At the r²SCAN+rVV10 level, LaPdSb (space group P6₃/mmc) shows a R at λ = 450 nm of 39 %, a R at λ = 550 nm of 43 %, a R at λ = 633 nm of 51 % and a R at λ = 650 nm of 52 %.